compound	symmetry	system	method	remark	isotropic ²⁰⁹Bi hyperfine coupling a [MHz]	axial ²⁰⁹Bi hyperfine coupling b (A∥ = a + 2b) [MHz]
alpha-Al2O3	R-3c	Bi on Al's site, charge -1, spin 1/2, about C3 symmetry, nucleus: Bi with 3 O at 2.14 Å, part of the defect and with the most spin	HSE06	the isotropic part lacks core polarization	-1224	955
cubic yttria	No. 206	Bi dopant on an Y site, charge -3, spin 1/2, on the Y site with 6 O at a mean 2.28 Å, about C1 symmetry, nucleus: Bi with 2 O at 2.36 to 2.41 Å, part of the defect and with the most spin	PBEsol on HSE06 geometries	this charge is never the stable one; the isotropic part lacks core polarization	-866	559